Simulation summary

compound & space group & functional & Debye temperature Θ$_{D}$ from the average sound velocity [K] \\
\hline
Ba$_{2}$UCoO$_{6}$ & Fm-3m & PBEsol & 356.2 \\
ordered Sc$_{0.2}$Al$_{0.8}$N & Imm2 & r²SCAN & 810.9 \\